Simulation summary

RbIn2TiCl6 (R3) was studied in HSE12s, where its total magnetic moment per atom equals 0.10 μ_B/atom.

Within PBEsol, Ni3AlZn2Ga (C2/m) is found to have a DOS within ~0.2 eV of EF of 0.515 states/eV per atom.

Mg2NiCd (Fm-3m) was studied in MACE-MPA-0 (machine-learned potential) (remark: without LO-TO splitting), where its highest optical phonon frequency at Γ equals 243 cm^-1.

Within PBEsol, ZrPdSn (Pnma) is found to have a density of 9.112 g/cm^3, an average nearest-neighbour interatomic distance of 2.752 Å, a length of lattice vector a of 6.488 Å, a lattice parameter b of 4.523 Å, a c-axis lattice parameter of 7.859 Å and a mean bond length between the Pd site and its 10 nearest neighbours of 2.930 Å. As measured, ZrPdSn (AgAsMg type, F-43m) has a density of 8.32 g/cm³ (powder, X-ray density).

TiGeO4 (I-4m2) was studied in HSE06 (remark: doubtful: it includes the strain energy of another functional's geometry), where its ΔE relative to the C2/m ordered structure (25% unlike pairs) equals 1.604 meV/atom.

Within r2SCAN-L, MnPt2Co (I4/mmm) (remark: not the ground state) is found to have a DOS within ~0.2 eV of EF of 0.844 states/eV per atom, an average Fermi velocity of 3.382 10⁵ m/s, a spin polarization near the Fermi level of 5.56 % and a maximum atom-resolved spin moment of 3.569 μ_B.

Within HSE06, CsAlSe2 (Immm) (at 8 GPa) is found to have a calculated direct band gap of 3.855 eV and a median optical excitation energy of 7.612 eV.

face-centered cubic tantalum was studied in PBEsol+SOC, where its DOS within ~0.2 eV of EF equals 1.365 states/eV per atom and its average Fermi velocity equals 5.085 10⁵ m/s.

Ti2NiSi2 (P4/mbm) was studied in HSE06, where its c33 equals 261.6 GPa, its c44 equals 139.5 GPa, its Poisson's ratio (Voigt–Reuss–Hill average) equals 0.235, its longitudinal sound velocity vl (polycrystalline) equals 7.991 km/s, its transverse elastic wave velocity in the polycrystal equals 4.701 km/s and its Debye temperature derived from elastic moduli equals 649.6 K.

ScRhInAl4 (P4/mmm) was studied in PET-OMat-S (machine-learned potential), where its incompressibility equals 95 GPa.

aluminum arsenate (C2) was studied in MACE-MPA-0 (machine-learned potential), where its Hill-averaged shear modulus GH equals 24.36 GPa, its E_Hill equals 49.51 GPa, its maximum zone-centre vibrational frequency of the computational cell equals 1007 cm^-1, its energy relative to the C2221 ordering equals 147.8 meV/atom, its Poisson's ratio (Voigt–Reuss–Hill average) equals 0.016 and its longitudinal sound velocity vl (polycrystalline) equals 4.262 km/s.

Within PBEsol, Ag3AuSb4Te4 (P-1) (P-1 order with 33% unlike pairs) is found to have a density of 7.938 g/cm^3, an average nearest-neighbour interatomic distance of 2.785 Å, a length of lattice vector a of 8.696 Å, a lattice parameter b of 8.737 Å and a c-axis lattice parameter of 10.39 Å.